First-principles data

With B3LYP-D4/C-PCM with no outer waters, we obtain for Co(C2H4O7P2)(H2O)3⁻ (aq) (octahedral, quintet, ligand bound by 1 alcohol O and 2 phosphoryl O, protonated at phosphoryl O; ligand, in any protonation state: 1-hydroxyethane-1,1-diphosphonate) (remark: a ligand is largely a radical, so the oxidation state is only formal) a shortest bond length from Co to the ligand's phosphoryl O of 2.065 Å, a longest bond length from Co to the ligand's phosphoryl O of 2.083 Å, a bond length from Co to the ligand's alcohol O of 2.103 Å, a shortest bond length from Co to water of 2.137 Å and a longest bond length from Co to water of 2.147 Å.